DFT results

## Mn substituting for Al at the Σ9 (221)[1-10] symmetric tilt grain boundary in CsCl-type RuAl, 3.75 solute atoms per nm²
r2SCAN meta-GGA results
remark: the solute's site lies off the boundary plane
minimum Mn–Ru separation: 2.54 angstrom
minimum Mn–Al separation: 2.71 angstrom
net Bader charge of the Mn solute atom: 0.69 e
expansion normal to the boundary relative to the clean boundary: 0.01 angstrom
Mn solute magnetic moment: 3.35 μ_B